Computed values

Within DD-RSH-CAM, Au on Hf's site in HfZrO4 [P-1] (an ordered alloy) is found to have a d_min(Au–O), q = -3 of 1.98 Å and an Au displacement from the ideal lattice site, charge state -3 of 1.20 Å.

Within DD-RSH-CAM, Au on Ti's site in anatase TiO2 [I41/amd] is found to have a d_min(Au–O), q = -2 of 2.08 Å, an Au displacement from the ideal lattice site, charge state -2 of 0.06 Å, a d_min(Au–O), q = -3 of 1.96 Å and an Au displacement from the ideal lattice site, charge state -3 of 1.18 Å.

Within DD-RSH-CAM, the Auᵢ defect in C-type O₃Y₂ (remark: this charge state isn't settled) is found to have a d_min(Au–O), q = -2 of 2.38 Å and a d_min(Au–O), q = -3 of 2.48 Å.

Interstitial Au in HfO2 [Pca21] was studied in HSE, where its d_min(Au–O), q = +4 equals 1.95 Å, its d_min(Au–O), q = +3 equals 1.93 Å, its d_min(Au–O), q = +1 equals 2.09 Å and its d_min(Au–O), q = -1 equals 2.40 Å.